Relaxed structures from a DFT study of B on Si's site next to a vacancy of Si in SiC (P63mc)

They can include metastable forms and reference structures, such as a clean host or a free molecule. Learned potentials proposed many of the starting structures, and made any amorphous part.

A periodic cell (BC200Si198, charge -3, net moment 2 μB), relaxed in r2SCAN:
399
Lattice="15.3893 0 0 -7.6947 13.3275 0 0 0 20.1545" pbc="T T T"
Si 3.077 0 0
Si 6.157 0 0
Si 9.234 0 -0.001
Si 12.311 0 0.001
Si 15.387 0 0.001
Si 1.537 2.666 0
Si 4.617 2.666 0
Si 7.696 2.666 -0.002
Si 13.848 2.666 -0.002
Si -0.002 5.331 -0.002
Si 3.077 5.332 0
Si 6.156 5.332 0
Si -4.617 7.994 -0.001
Si -1.54 7.995 -0.001
Si 1.539 7.997 0.001
Si 4.617 7.997 0
Si 7.695 7.996 0.001
Si -6.157 10.662 0.001
Si -3.078 10.661 -0.001
Si 0.001 10.662 0
Si 3.078 10.662 0
Si 6.155 10.662 0.001
C -0.001 0 1.891
C 3.077 0.001 1.889
C 6.156 0.001 1.889
C 9.233 -0.001 1.888
C 12.311 -0.001 1.89
C -1.54 2.665 1.887
C 1.538 2.665 1.888
C 4.616 2.666 1.889
C 7.693 2.665 1.886
C 10.772 2.665 1.886
C -3.078 5.33 1.885
C -0.001 5.331 1.888
C 3.078 5.331 1.889
C 6.155 5.331 1.889
C 9.233 5.331 1.887
C -4.617 7.996 1.889
C -1.54 7.996 1.888
C 1.539 7.997 1.89
C 4.617 7.997 1.89
C 7.694 7.997 1.89
C -6.157 10.663 1.889
C -3.078 10.663 1.887
C 0 10.663 1.888
C 3.078 10.662 1.89
C 6.155 10.662 1.891
Si -0.003 1.779 2.525
Si 3.076 1.778 2.524
Si 6.156 1.778 2.524
Si 9.232 1.777 2.521
Si 12.311 1.777 2.525
Si -1.542 4.442 2.525
Si 1.538 4.443 2.522
Si 4.617 4.443 2.524
Si 7.695 4.442 2.523
Si 10.773 4.443 2.523
Si -3.078 7.104 2.525
Si -0.001 7.107 2.524
Si 3.077 7.108 2.525
Si 6.156 7.108 2.524
Si 9.234 7.106 2.525
Si -4.617 9.774 2.522
Si -1.539 9.774 2.521
Si 1.538 9.773 2.525
Si 4.616 9.774 2.524
Si 7.694 9.773 2.525
Si -6.157 12.44 2.524
Si -3.078 12.44 2.523
Si 0.001 12.44 2.525
Si 3.077 12.44 2.526
Si 6.154 12.44 2.526
C -0.003 1.779 4.418
C 3.076 1.779 4.417
C 6.156 1.779 4.417
C 9.23 1.775 4.409
C 12.309 1.776 4.413
C -1.542 4.442 4.414
C 1.54 4.442 4.411
C 4.617 4.443 4.416
C 7.694 4.441 4.413
C 10.772 4.441 4.409
C -3.078 7.103 4.415
C -0.002 7.108 4.414
C 3.077 7.108 4.417
C 6.156 7.108 4.417
C 9.234 7.105 4.416
C -4.617 9.776 4.411
C -1.539 9.777 4.41
C 1.538 9.773 4.417
C 4.616 9.774 4.418
C 7.695 9.773 4.418
C -6.157 12.44 4.417
C -3.078 12.442 4.415
C 0.001 12.44 4.417
C 3.077 12.44 4.418
C 6.153 12.44 4.42
Si -0.003 0.003 5.048
Si 3.077 0.002 5.044
Si 6.157 0.002 5.045
Si 1.535 2.668 5.047
Si 4.617 2.667 5.046
Si 10.767 2.666 5.044
Si -0.003 5.327 5.047
Si 3.076 5.33 5.046
Si 6.159 5.329 5.046
Si -4.613 7.996 5.043
Si -1.543 7.998 5.046
Si 1.534 7.994 5.049
Si 4.616 7.996 5.046
Si 7.699 7.993 5.048
Si -6.154 10.662 5.045
Si -3.077 10.663 5.044
Si -0.002 10.663 5.047
Si 3.076 10.663 5.047
Si 6.155 10.663 5.047
Si 9.235 0.004 5.052
Si 12.307 0.006 5.055
Si 7.699 2.667 5.052
Si 13.843 2.669 5.056
Si 9.237 5.323 5.051
Si 12.309 5.324 5.063
C -0.002 0.002 6.931
C 3.077 0.003 6.93
C 6.156 0.002 6.929
C 9.237 0.005 6.934
C 12.306 0.006 6.938
C 1.534 2.668 6.932
C 4.617 2.668 6.931
C 7.7 2.667 6.935
C 10.761 2.661 6.901
C 13.839 2.669 6.932
C 0 5.323 6.913
C 3.077 5.332 6.929
C 6.159 5.33 6.929
C 9.237 5.318 6.924
C 12.312 5.321 6.946
C -4.612 8.002 6.915
C -1.546 8.004 6.912
C 1.535 7.995 6.932
C 4.617 7.996 6.93
C 7.699 7.993 6.933
C -6.155 10.663 6.929
C -3.078 10.667 6.927
C 0.001 10.664 6.929
C 3.077 10.662 6.93
C 6.155 10.662 6.932
Si 1.535 0.893 7.564
Si 4.618 0.891 7.562
Si 7.699 0.892 7.568
Si 10.771 0.919 7.602
Si 13.844 0.9 7.576
Si 9.261 3.541 7.602
Si 12.273 3.541 7.614
Si -0.02 3.561 7.567
Si 3.074 3.556 7.564
Si 6.165 3.553 7.566
Si -1.536 6.224 7.602
Si 1.524 6.213 7.573
Si 4.62 6.216 7.564
Si 7.712 6.207 7.571
Si 10.782 6.217 7.57
Si -3.075 8.88 7.561
Si -0.012 8.88 7.573
Si 3.073 8.884 7.565
Si 6.16 8.882 7.565
Si 9.244 8.88 7.567
Si -4.615 11.552 7.562
Si -1.538 11.552 7.563
Si 1.539 11.558 7.566
Si 4.614 11.559 7.567
Si 7.696 11.553 7.564
C 12.16 3.245 9.436
C -1.402 6.309 9.381
C 10.624 6.313 9.388
C 1.538 0.892 9.457
C 4.618 0.891 9.456
C 7.694 0.888 9.457
C 13.86 0.879 9.463
C 10.763 0.968 9.49
C 6.172 3.549 9.457
C 9.33 3.487 9.492
C -0.029 3.556 9.456
C 3.076 3.552 9.457
C 1.56 6.211 9.462
C 4.629 6.217 9.456
C 7.708 6.197 9.46
C -3.073 8.896 9.451
C 0.008 8.917 9.461
C 3.081 8.886 9.457
C 6.163 8.882 9.457
C 9.237 8.9 9.459
C -4.615 11.557 9.456
C -1.537 11.559 9.456
C 1.548 11.57 9.456
C 4.614 11.562 9.457
C 7.696 11.552 9.456
Si 3.077 0.005 10.077
Si 6.163 0.006 10.077
Si 9.258 0.034 10.076
Si 12.287 0.04 10.074
Si 15.384 0.004 10.079
Si 1.515 2.676 10.075
Si 4.625 2.669 10.076
Si 7.749 2.67 10.074
B 10.771 2.651 10.089
Si 13.789 2.683 10.092
Si -0.049 5.349 10.067
Si 3.082 5.333 10.078
Si 6.171 5.325 10.077
Si 9.293 5.27 10.087
Si -4.595 7.987 10.085
Si -1.541 7.961 10.065
Si 1.53 7.993 10.072
Si 4.62 7.995 10.075
Si 7.713 7.981 10.075
Si -6.155 10.664 10.078
Si -3.073 10.659 10.075
Si 0.01 10.675 10.077
Si 3.078 10.669 10.074
Si 6.154 10.668 10.075
C 10.77 2.66 11.856
C 0.002 0.001 11.97
C 3.078 0.002 11.968
C 6.156 0.002 11.968
C 9.232 0.001 11.968
C 12.311 0.001 11.967
C -1.541 2.666 11.975
C 1.535 2.667 11.967
C 4.618 2.666 11.968
C 7.696 2.664 11.967
C -0.003 5.332 11.966
C 3.081 5.329 11.97
C 6.159 5.328 11.969
C 9.238 5.324 11.971
C -4.612 7.999 11.971
C -1.54 7.997 11.966
C 1.538 7.997 11.967
C 4.619 7.995 11.967
C 7.7 7.993 11.967
C -6.153 10.665 11.969
C -3.077 10.664 11.967
C 0 10.668 11.97
C 3.078 10.662 11.967
C 6.158 10.662 11.967
C 12.305 5.327 12.114
Si 10.816 4.429 12.536
Si -0.015 1.787 12.591
Si 3.074 1.782 12.591
Si 6.165 1.781 12.59
Si 9.269 1.798 12.557
Si 12.282 1.803 12.555
Si 4.619 4.444 12.594
Si 7.711 4.441 12.589
Si -1.585 4.466 12.57
Si 1.524 4.45 12.588
Si -3.076 7.054 12.572
Si -0.014 7.101 12.585
Si 3.074 7.108 12.59
Si 6.162 7.105 12.591
Si 9.25 7.093 12.585
Si -4.613 9.763 12.593
Si -1.539 9.76 12.587
Si 1.537 9.772 12.59
Si 4.617 9.774 12.591
Si 7.698 9.77 12.59
Si -6.157 12.441 12.595
Si -3.076 12.438 12.593
Si 0.005 12.444 12.592
Si 3.078 12.447 12.587
Si 6.151 12.447 12.589
C 0.002 1.774 14.493
C 3.078 1.778 14.492
C 6.156 1.777 14.492
C 9.236 1.776 14.479
C 12.305 1.782 14.48
C -1.517 4.43 14.504
C 1.543 4.443 14.492
C 4.617 4.443 14.494
C 7.69 4.441 14.492
C 10.75 4.42 14.492
C -3.078 7.132 14.505
C -0.002 7.107 14.494
C 3.078 7.109 14.493
C 6.157 7.108 14.492
C 9.238 7.105 14.493
C -4.618 9.778 14.494
C -1.537 9.778 14.492
C 1.539 9.774 14.492
C 4.617 9.773 14.492
C 7.696 9.773 14.492
C -6.156 12.44 14.494
C -3.078 12.441 14.493
C 0 12.441 14.493
C 3.078 12.438 14.49
C 6.155 12.44 14.491
Si -0.001 0.003 15.109
Si 3.078 0.001 15.11
Si 6.157 0.001 15.109
Si 9.235 0.007 15.102
Si 12.309 0.012 15.101
Si -1.542 2.671 15.103
Si 1.535 2.668 15.108
Si 4.618 2.665 15.11
Si 7.703 2.665 15.101
Si 10.767 2.671 15.105
Si -0.006 5.324 15.11
Si 3.076 5.33 15.109
Si 6.16 5.329 15.109
Si 9.242 5.318 15.104
Si 12.307 5.326 15.055
Si -4.608 7.995 15.111
Si -1.547 7.996 15.111
Si 1.533 7.994 15.109
Si 4.618 7.996 15.11
Si 7.703 7.991 15.108
Si -6.154 10.661 15.11
Si -3.077 10.66 15.109
Si -0.002 10.663 15.108
Si 3.077 10.664 15.108
Si 6.157 10.664 15.109
C -0.001 -0.001 17.005
C 3.078 0.001 17.005
C 6.156 0 17.005
C 9.234 0 17.001
C 12.311 0 17.001
C 1.538 2.666 17.005
C 4.617 2.666 17.004
C 7.696 2.665 17.001
C 10.773 2.66 17.008
C 13.848 2.661 17.006
C 0.003 5.333 17.009
C 3.078 5.332 17.005
C 6.156 5.332 17.005
C 9.231 5.332 17.006
C 12.31 5.33 16.988
C -1.536 7.999 17.009
C 1.54 7.997 17.005
C 4.617 7.997 17.004
C 7.694 7.997 17.004
C 10.769 7.998 17.009
C -6.157 10.662 17.006
C -3.078 10.662 17.005
C 0.001 10.662 17.005
C 3.078 10.662 17.003
C 6.156 10.662 17.004
Si 1.537 0.889 17.632
Si 4.617 0.889 17.632
Si 7.697 0.89 17.63
Si 10.774 0.89 17.631
Si 13.848 0.89 17.632
Si -0.005 3.555 17.629
Si 3.076 3.555 17.632
Si 6.158 3.554 17.63
Si 9.237 3.555 17.629
Si 12.31 3.558 17.623
Si -1.545 6.216 17.624
Si 1.536 6.22 17.634
Si 4.617 6.219 17.632
Si 7.698 6.219 17.632
Si 10.777 6.216 17.624
Si -3.078 8.882 17.632
Si -0.001 8.884 17.634
Si 3.077 8.885 17.632
Si 6.157 8.885 17.632
Si 9.234 8.883 17.634
Si -4.617 11.55 17.632
Si -1.539 11.55 17.632
Si 1.539 11.552 17.63
Si 4.617 11.553 17.63
Si 7.695 11.551 17.633
C 1.538 0.888 19.531
C 4.616 0.889 19.531
C 7.695 0.888 19.529
C 10.773 0.886 19.531
C 13.849 0.887 19.532
C -0.001 3.554 19.53
C 3.077 3.554 19.531
C 6.155 3.554 19.529
C 9.233 3.554 19.53
C 12.311 3.554 19.528
C -1.54 6.219 19.528
C 1.54 6.22 19.533
C 4.617 6.22 19.531
C 7.694 6.22 19.531
C 10.773 6.219 19.528
C -3.078 8.886 19.531
C 0.001 8.886 19.533
C 3.078 8.885 19.531
C 6.155 8.885 19.531
C 9.232 8.886 19.533
C -4.618 11.551 19.531
C -1.539 11.551 19.531
C 1.539 11.55 19.529
C 4.617 11.55 19.53
C 7.694 11.551 19.532
Si 10.773 2.666 20.152
Si -3.078 5.33 20.152
Si 9.235 5.331 20.152
